{"formula": "CuAlSeS", "sg": "Pnma", "xc": "PBE", "formation energy [eV per atom]": -0.68}
{"formula": "TiNb2Sn", "sg": "Ama2", "xc": "PBE", "formation energy [eV per atom]": -0.21}